DFT results

formula, space group, case, functional, remark, lowest phonon resonance frequency (sharp or broad resonance) in the scattering phase shifts [THz]
β-SiC, -, "Rh incorporated on the Si sublattice, charge state +1", r2SCAN + T-matrix, not checked against measurements; the defect's scattering is probably a little low; a charged defect's resonance can depend on the cell's size, 4.6
AlN, -, "W incorporated on the Al sublattice, net charge: +2, unpaired electrons: 1", r2SCAN + T-matrix, not checked against measurements; the defect's scattering is probably a little low; a charged defect's resonance can depend on the cell's size; leaves out scattering by the defect's spin or reorientation; the force constants are rough, 2.6
ZnInGaO4, R3m, "Na incorporated on the In sublattice, ordered structure, neutral charge state", r2SCAN + T-matrix, "not checked against measurements; the real, disordered material conducts heat much less well", 2.4
α-Al2O3, R-3c, "Ru incorporated on the Al sublattice, charge state -1", HSE06 (partly with r2SCAN force constants) + T-matrix, not checked against measurements; the defect's scattering is probably a little low; a charged defect's resonance can depend on the cell's size, 8.6